MoTiW₂Si₈ (P1̄, triclinic) / PBE / mean distance from Ti to its 10 nearest neighbours: 2.633 Å
ordered Hf₀.₅Ti₀.₅VSi₄ (Cm, monoclinic) / PBE / mean distance from Ti to its 10 nearest neighbours: 2.701 Å / mean distance from Hf to its 10 nearest neighbours: 2.736 Å